Calculated properties

- rock-salt yttrium nitride (#225), +2% [001] uniaxial strain, lateral dimensions fixed: PBEsol E(ε) − E(0) 5.686 meV atom⁻¹, longitudinal stress in uniaxial tension (+) or compression (−) 6.171 GPa
- rhombohedral IGZO (InGaZnO4) (#160), (11-20)-plane biaxial strain: +3%: PET-OMat-S (machine-learned potential) E(ε) − E(0) 15.49 meV atom⁻¹, average in-plane normal stress (+ tensile, − compressive) 6.774 GPa
- rhombohedral silver cyanide (AgCN) (#160), ε_biax = +1% in the (11-20) plane, all other strains zero: PET-OMAD-S+D3(BJ) (machine-learned potential) (remark: doubtful: it relaxed to a cell whose proportions differ from the given one's by over 8%) E(ε) − E(0) 2.852 meV atom⁻¹, average in-plane normal stress (+ tensile, − compressive) 2.672 GPa
- WMoSSe3 (Pm), +1.6% uniaxial strain along [010]: MACE-MPA-0+D3(BJ) (machine-learned potential) E(ε) − E(0) 3.029 meV atom⁻¹, longitudinal stress in uniaxial tension (+) or compression (−) 2.993 GPa
- tetragonal MgAg2SnSe4 (#121), ε_biax = +1.5% in the (110) plane, all other strains zero: vdW-DF2 E(ε) − E(0) 3.419 meV atom⁻¹, average in-plane normal stress (+ tensile, − compressive) 1.192 GPa
- rhombohedral In8NAs7 (#146), +4.5% shear deformation between [1-100] and [0001]: r2SCAN E(ε) − E(0) 4.604 meV atom⁻¹, τ_shear 1.342 GPa
- thortveitite-type In2Ge2O7 (C2/m), -1.2% biaxial strain in the (100) plane: MACE-MPA-0 (machine-learned potential) E(ε) − E(0) 2.140 meV atom⁻¹, average in-plane normal stress (+ tensile, − compressive) -2.135 GPa
- tetragonal PtPd2Au (#123), (001)-plane biaxial strain: +3%: PBEsol (remark: doubtful) E(ε) − E(0) 10.72 meV atom⁻¹
- rhombohedral Ni3In2Se2 (#166), ε_biax = +2% in the (0001) plane, all other strains zero: MACE-MPA-0 (machine-learned potential) E(ε) − E(0) 6.258 meV atom⁻¹, average in-plane normal stress (+ tensile, − compressive) 2.642 GPa
- LaMnSiN (P4/nmm), -3.6% uniaxial strain along [001], other dimensions held: PBEsol E(ε) − E(0) 19.69 meV atom⁻¹, longitudinal stress in uniaxial tension (+) or compression (−) -11.90 GPa
- cubic RuZn7 (#225), uniaxially strained by -1% along [001]: r2SCAN (remark: doubtful) E(ε) − E(0) 0.555 meV atom⁻¹
- K2NiF4-type barium orthostannate, +2% [110] uniaxial strain, lateral dimensions fixed: rigid-ion Morse (force field) E(ε) − E(0) 3.815 meV atom⁻¹, longitudinal stress in uniaxial tension (+) or compression (−) 3.643 GPa
- tetragonal La3YIn4 (#123), uniaxially strained by +4.5% along [100]: MACE-MPA-0 (machine-learned potential) E(ε) − E(0) 2.121 meV atom⁻¹, longitudinal stress in uniaxial tension (+) or compression (−) 0.385 GPa
- cubic Co2NiAl (#225), uniaxially strained by +1.6% along [111]: MEAM (force field) E(ε) − E(0) 3.107 meV atom⁻¹, longitudinal stress in uniaxial tension (+) or compression (−) 5.358 GPa
- orthorhombic RuCoNiCu2Al5 (#38), uniaxially strained by -2.4% along [001]: PET-OMat-S (machine-learned potential) E(ε) − E(0) 4.777 meV atom⁻¹, longitudinal stress in uniaxial tension (+) or compression (−) -4.905 GPa
- monoclinic Ba4MgAgSn4 (#8), +6.75% shear deformation between [100] and [010]: MACE-MPA-0 (machine-learned potential) E(ε) − E(0) 7.952 meV atom⁻¹, τ_shear 1.062 GPa